With PBEsol ΔSCF on r2SCAN+rVV10 geometries, we obtain for a surface Si atom (bonded to 3 Si, and to O of the adsorbate; 0.5 Å below the adsorbate-free surface's top heavy atom) beside intact adsorbed EtOH on pristine p(2×2)-reconstructed Si(100) with buckled dimers (areal coverage of 0.85 per square nanometer) an E_B(Si 2p3/2) (adsorbate-free surface E_vac = 0, calibrated to one experimental line) of 105.23 eV and a Si 2p3/2 binding energy shift relative to the substrate peak of 0.89 eV.
Calculations on a surface Si atom (bonded to 3 O, and to O of the adsorbate; 1.3 Å below the adsorbate-free surface's top heavy atom) beside reacted AlMe2(OiPr) (inserted into a surface Si-O bond) on dried amorphous SiO2 surface with strained, exposed Si and a free OH density of 1.4 nm⁻² (areal coverage of 0.69 per square nanometer) with HSE06 ΔSCF on r2SCAN+rVV10 geometries (remark: its lab check passed, but had no case like this; one small patch, and a learned potential made the glass; the surface is metastable, as it has a lower form; other products may be lower) yield an E_B(Si 2p3/2) (adsorbate-free surface E_vac = 0, calibrated to one experimental line) of 109.47 eV and a Si 2p3/2 binding energy shift relative to the substrate peak of 0.61 eV.